r²SCAN gives Sc$_3$Hf$_2$Al$_3$ [Immm, orthorhombic] a Sc 3d projected DOS at the Fermi level (states/eV per Sc atom) of 0.57, a Hf 5d projected DOS at the Fermi level (states/eV per Hf atom) of 0.88 and an Al 3p projected DOS at the Fermi level (states/eV per Al atom) of 0.19.
r²SCAN predicts that ZrTi$_6$Pb$_4$ [R$\bar{3}$m, rhombohedral] has a Zr 4d projected DOS at the Fermi level (states/eV per Zr atom) of 0.48, a Ti 3d projected DOS at the Fermi level (states/eV per Ti atom) of 0.82, a Pb 6s projected DOS at the Fermi level (states/eV per Pb atom) of 0.007 and a Pb 6p projected DOS at the Fermi level (states/eV per Pb atom) of 0.10.
r²SCAN gives C14 TaMn$_2$ a Ta 5d projected DOS at the Fermi level (states/eV per Ta atom) of 0.91 and a Mn 3d projected DOS at the Fermi level (states/eV per Mn atom) of 0.59.
r²SCAN predicts that MgRh$_3$Ga$_2$ [P$\bar{3}$m1, trigonal] has a Rh 4d projected DOS at the Fermi level (states/eV per Rh atom) of 0.31, a Ga 4s projected DOS at the Fermi level (states/eV per Ga atom) of 0.018 and a Ga 4p projected DOS at the Fermi level (states/eV per Ga atom) of 0.089.
r²SCAN gives NbCuGe [Pnma, orthorhombic] a Nb 4d projected DOS at the Fermi level (states/eV per Nb atom) of 0.21, a Cu 3d projected DOS at the Fermi level (states/eV per Cu atom) of 0.028, a Ge 4s projected DOS at the Fermi level (states/eV per Ge atom) of 0.003 and a Ge 4p projected DOS at the Fermi level (states/eV per Ge atom) of 0.034.
r²SCAN predicts that Nb$_4$GaC$_2$Sb [P$\bar{6}$m2, hexagonal] has a Nb 4d projected DOS at the Fermi level (states/eV per Nb atom) of 0.54, a Ga 4s projected DOS at the Fermi level (states/eV per Ga atom) of 0.019, a Ga 4p projected DOS at the Fermi level (states/eV per Ga atom) of 0.13, a C 2p projected DOS at the Fermi level (states/eV per C atom) of 0.071, a Sb 5s projected DOS at the Fermi level (states/eV per Sb atom) of 0.033 and a Sb 5p projected DOS at the Fermi level (states/eV per Sb atom) of 0.11.
r²SCAN predicts that Y$_4$GaSb [C2/c, monoclinic] has an Y 4d projected DOS at the Fermi level (states/eV per Y atom) of 0.81, a Ga 4s projected DOS at the Fermi level (states/eV per Ga atom) of 0.012, a Ga 4p projected DOS at the Fermi level (states/eV per Ga atom) of 0.21, a Sb 5s projected DOS at the Fermi level (states/eV per Sb atom) of 0.010 and a Sb 5p projected DOS at the Fermi level (states/eV per Sb atom) of 0.074.
r²SCAN predicts that GdB$_4$ [P4/mbm, tetragonal] has a Gd 5d projected DOS at the Fermi level (states/eV per Gd atom) of 0.21, a Gd 4f projected DOS at the Fermi level (states/eV per Gd atom) of 0.033 and a B 2p projected DOS at the Fermi level (states/eV per B atom) of 0.056.
r²SCAN predicts that V5NiRu6 [Immm] has a V 3d projected DOS at the Fermi level (states/eV per V atom) of 1.03, a Ni 3d projected DOS at the Fermi level (states/eV per Ni atom) of 1.14 and a Ru 4d projected DOS at the Fermi level (states/eV per Ru atom) of 0.46.
r2SCAN+U predicts that CaMnRuO$_6$ [P312, trigonal] has a Ca 3d projected DOS at the Fermi level (states/eV per Ca atom) of 0.047, a Mn 3d projected DOS at the Fermi level (states/eV per Mn atom) of 0.097, a Ru 4d projected DOS at the Fermi level (states/eV per Ru atom) of 1.63 and an O 2p projected DOS at the Fermi level (states/eV per O atom) of 0.43.
r²SCAN predicts that Y2PtGeSi [C2/m] has an Y 4d projected DOS at the Fermi level (states/eV per Y atom) of 0.85, a Pt 5d projected DOS at the Fermi level (states/eV per Pt atom) of 0.28, a Ge 4s projected DOS at the Fermi level (states/eV per Ge atom) of 0.016, a Ge 4p projected DOS at the Fermi level (states/eV per Ge atom) of 0.19 and a Si 3p projected DOS at the Fermi level (states/eV per Si atom) of 0.28.
r²SCAN predicts that La$_5$MgCo$_2$ [Immm, orthorhombic] has a La 5d projected DOS at the Fermi level (states/eV per La atom) of 0.93, a La 4f projected DOS at the Fermi level (states/eV per La atom) of 0.096 and a Co 3d projected DOS at the Fermi level (states/eV per Co atom) of 0.38.